First-principles data

formula, space group, case, functional, remark, ionisation energy [eV], lab value
rhombohedral germanium telluride, -, "(11-20) surface plane, 8.4-Å-thick slab", PBEsol, -, 4.72, -
wurtzite AlP, P63mc, "(11-20) surface, 9.6 Å film", LDA, -, 5.95, -
MgGeTi2O6, -, sheet, PBEsol, doubtful, 6.69, -
cubic lithium sulfide, -, "(110) surface plane, 10.1-Å-thick slab", r2SCAN, -, 5.65, -
zinc-blende TlBi, -, "(110) surface plane, 4.8-Å-thick slab", rVV10, -, 4.32, -
SiGe, "P3m1, no. 156", "(11-20) surface plane, 7.9 Å thick hydrogen-passivated film", PBE, -, 4.62, -
HgTe, F-43m, "(110) surface, 6.9 Å film", PBE, -, 4.54, HgTe (F-43m): ionisation energy 5.5 eV (photoelectric threshold)
gallium indium nitride (Ga3InN4), "Cm, no. 8", "(010) surface plane, 5.0-Å-thick slab", PBE, -, 5.41, -